Calculated properties

Nb3Se2 (I4/mmm); DFT (r2SCAN); London penetration depth without defects in r2SCAN, with any correction for spin-orbit coupling 57 nm; coherence length without defects in r2SCAN, with any correction for spin-orbit coupling 1806 nm; product of λ and the phonons' mean square energy in r2SCAN, with any correction for spin-orbit coupling 156 meV²; logarithmic mean energy of the phonons that couple in r2SCAN, with any correction for spin-orbit coupling 17.3 meV